First-principles data

* amorphous SiO2 with 4.1 OH per nm², N atom (in C12H34N4Zr; bonded to H, 2 C and Zr) of reacted Zr(NEtMe)4 (turned into C12H34N4Zr (with H2 from the slab, on O)), coverage 0.69 per nm²: PBEsol ΔSCF on r²SCAN+rVV10 geometries (remark: not checked against measurements; one small patch, and a learned potential made the glass; the surface is metastable, as it has a lower form; other products may be lower) core-level N 1s binding-energy shift (relative to N bonded to 2 C and Zr in gaseous Zr(NEtMe)4) 3.19 eV
* Mo(110), with half a layer of O in threefold hollows (2×1), N atom (in C9H17N2Zr; bonded to 2 C and Zr, and to Mo of the surface) of reacted ZrCp(NMe2)3 (split into C9H17N2Zr (on Mo and O) and C2H6N (on Mo)), coverage 0.89 per nm²: PBEsol ΔSCF on r²SCAN+rVV10 geometries (remark: not checked against measurements; other products may be lower) core-level N 1s binding-energy shift (relative to N bonded to 2 C and Zr in gaseous ZrCp(NMe2)3, after adding the adsorbate-free surface's work function) 0.77 eV
* SiO2 on Si3N4, N atom (bonded to 3 Si at 1.71 to 1.79 Å; 3.1 Å from the defect's centre; 3.9 Å into the amorphous Si3N4 from the interface) at an N vacancy (charge +1; 5.8 Å into the amorphous Si3N4 from the interface) in a stack: PBEsol ΔSCF on HSE06 geometries (remark: atoms' shifts narrowly missed their lab check; one small model of the interface; atoms move off their sites; not converged with the cell's size) core-level N 1s binding-energy shift (relative to the mean line inside the amorphous Si3N4 without the defect) -0.10 eV, initial-state part of the N 1s shift (relative to the mean line inside the amorphous Si3N4 without the defect) -0.03 eV
* bare Si(100), with buckled dimers (p(2×2)), N atom (bonded to 2 C and Sn, and to Si of the surface) of intact adsorbed Sn(NMe2)4, coverage 0.85 per nm²: HSE06 ΔSCF on r²SCAN+rVV10 geometries (remark: not checked against measurements; at best metastable, as a reacted form is lower) core-level N 1s binding-energy shift (relative to N bonded to 2 C and Sn in gaseous Sn(NMe2)4) 1.33 eV
* beta-Si3N4 [#176], substitutional Mg on the Si site (Mg_Si), charge -2, atom: N with 2 Si at 1.65 Å and 1 Mg at 1.94 Å, 1.9 Å from the defect: HSE06 ΔSCF on r²SCAN geometries (remark: such values missed their lab check) core-level N 1s binding-energy shift (relative to the same site in the perfect crystal) -2.70 eV, core-level N 1s binding-energy shift (relative to the mean over N's sites in the perfect crystal) -2.60 eV
* Ru(0001), with a quarter layer of O in hcp hollows (2×2), N atom (bonded to 2 C and Mo; N-C 1.45 to 1.46 Å, N-Mo 2.00 Å) of intact adsorbed Mo(NMe2)4, coverage 0.99 per nm²: PBEsol ΔSCF on r²SCAN+rVV10 geometries (remark: not checked against measurements; partly dissociated, with a bond stretched by over 18%) core-level N 1s binding-energy shift (relative to N bonded to 2 C and Mo in gaseous Mo(NMe2)4, after adding the adsorbate-free surface's work function) 0.09 eV
* clean RuAl(110) slab, N atom (bonded to 2 Ru and Al of the surface) of reacted NO (split into N (on Al and Ru) and O (on Al and Ru)), at a coverage of 1.00/nm²: r²SCAN ΔSCF on r²SCAN+rVV10 geometries (remark: not checked against measurements; other products may be lower) core-level N 1s binding-energy shift (relative to N bonded to 3 H in gaseous NH3, after adding the adsorbate-free surface's work function) -3.90 eV, initial-state part of the N 1s shift (relative to N bonded to 3 H in gaseous NH3, after adding the adsorbate-free surface's work function) 2.10 eV, final-state (screening) part of the N 1s shift (relative to N bonded to 3 H in gaseous NH3, after adding the adsorbate-free surface's work function) -6.00 eV
* a-InGaZnO4 with OH coverage of 6.9 nm⁻², N atom (in C6H17N2OZr; bonded to 2 C and Zr, and to Ga of the surface) of the adsorbed product of the step O-Zr(NEtMe)3* + H2O → O-Zr(NEtMe)2(OH)* + HNEtMe (earlier: Zr(NEtMe)4 binds at O-H and loses NEtMe as HNEtMe), at a coverage of 0.86/nm²: HSE06 ΔSCF on r²SCAN+rVV10 geometries (remark: not checked against measurements; one small patch, and a learned potential made the glass; the surface is metastable, as it has a lower form; the product may have lower forms) core-level N 1s binding-energy shift (relative to N bonded to 2 C and Zr in gaseous Zr(NEtMe)4) 0.95 eV
* hydroxylated monoclinic HfO2(-111), with 2.3 terminal OH and 2.3 bridging OH per nm², N atom (in C10H31N5Ta; bonded to 2 C and Ta; one of 4 alike) of reacted Ta(NMe2)5 (turned into C10H31N5Ta (with H from the slab, on Hf and O)), coverage 0.76 per nm²: PBEsol ΔSCF on r²SCAN+rVV10 geometries (remark: not checked against measurements; other products may be lower) core-level N 1s binding-energy shift (relative to N bonded to 2 C and Ta in gaseous Ta(NMe2)5, the mean over its unlike such atoms) -0.58 eV
* Si3N4 on polar-face GaN, N atom (bonded to 2 Si at 1.69 Å with an angle of 133°; 1.6 Å into the amorphous Si3N4 from the interface at the N face (000-1) of GaN) in a stack: HSE06 ΔSCF (remark: atoms' shifts narrowly missed their lab check; one small model of the interface; includes this model's interface dipole) core-level N 1s binding-energy shift (relative to the mean line inside the GaN) -1.15 eV
* h-BN [#194], H at an interstitial site paired with H at an interstitial site (H_i–H_i), at the measured lattice, charge 0, atom: N with 3 B at 1.45 Å, 2.4 Å from the defect: PBEsol ΔSCF on r²SCAN geometries (remark: such values missed their lab check) core-level N 1s binding-energy shift (relative to the perfect crystal) -0.04 eV
* wurtzite GaN [P63mc], interstitial N, charge -1, atom: N with 1 N at 1.45 Å and 2 Ga at 1.82 Å, bonded to the defect's own N: HSE06 ΔSCF on r²SCAN geometries (remark: such values missed their lab check) core-level N 1s binding-energy shift (relative to the perfect crystal) -1.27 eV